Computed values

compound, symmetry, system, theory, remark, result, expt.
monoclinic La2Ni3Si2, "C2/m, no. 12", "(001) facet, 17.8 Å thick film", WC, -, work function 3.01 eV, -
hexagonal Mg3Hf3Zr, "P6_3/m, no. 176", -, PET-MAD-S 1.6 (machine-learned potential), -, volume 22.1 Å³/atom, -
orthorhombic RbO4Br, "Pnma, no. 62", "(100) facet, 4.7 Å thick film", N12-SX, -, calculated band gap 6.22 eV, -
tetragonal Fe6PtPd, "P4/mmm, no. 123", "neutral antisite iron on the palladium sublattice, 32-site supercell", DFT (PBEsol), -, density of states within about 0.4 eV of the Fermi level 1.237 states/eV per atom; spin polarisation near the Fermi level -34.42 %; net spin moment of the cell 67.72 μB; largest spin moment on one atom 2.670 μB, -
tetragonal Cd4MnS4Se, "I-4, no. 82", "phosphorus substitutional on sulfur, P doping level: 25%", r2SCAN meta-GGA, -, lattice constant c 5.822 Å; mean distance from the doped site to its 4 nearest neighbours 2.473 Å; change in volume per atom -1.321 %, -
Gd2O3, -, "slab cut parallel to the (11-20) plane, ~7 Å thick", HISS, -, ionization potential 5.46 eV, -
monoclinic BaPt2InSn, "P2_1/m, no. 11", -, SCAN+rVV10, -, density of states within about 0.2 eV of the Fermi level 0.550 states/eV per atom, -
MnFe5Ge3, P-31m, "Co substituting for Mn (8-fold site), 1 in 4", r2SCAN meta-GGA, doubtful, substitution energy -0.28 eV, -
hexagonal PtCu3, "P6_3/mmc, no. 194", -, r2SCAN+SOC, -, calculated band gap 0.00 eV, "PtCu3 (disordered fcc (A1), Fm-3m): band gap 0 eV (metallic, no gap)"
tetragonal Ti2Co2Cu, "P4/mbm, no. 127", "(101) facet, 10.5 Å thick film", HSE06 hybrid DFT, -, work function 3.69 eV, -
FrRb2Br3, P-3m1, "neutral Br vacancy (next to 3 Fr and 3 Rb), 24-atom cell, from the pure elements", N12, doubtful, formation energy 3.86 eV, -
K2CuPbN6O12, Fmmm, "neutral Pb-on-K antisite, 44-atom cell", HSEsol, -, net spin moment of the cell 1 μB; largest spin moment on one atom 0.659 μB, -